When a gallium–yttrium defect pair (Ga_Hf–Y_Hf) in HfZrO₄ (hafnium zirconate) [Pc] (alloy with ordered site occupancy) is calculated with HSE06 hybrid DFT (remark: some electrons of Ga_Hf–Y_Hf(-4) may be the host's own; the host may rearrange around Ga_Hf–Y_Hf(-4)), the metastable transition level (3-/4-) above Ev is 5.33 eV and the metastable transition level (3-/4-) below Ec is 0.25 eV.